* otherwise clean Ge(001)-(2×1) surface, reaction AsH* → As* + H* (decomposition of an adsorbed fragment; the group's H moves to a surface Ge atom that is two bonds from its site) bridging the two atoms of one dimer (Ge and Ge), periodic surface cell, 2.56 nm²: r²SCAN+rVV10 d(H–Ge) at the TS (bond formed) 1.65 Å, d(As–H) at the TS (bond cleaved) 2.35 Å, lower limit of the transition-state imaginary frequency 526 cm^-1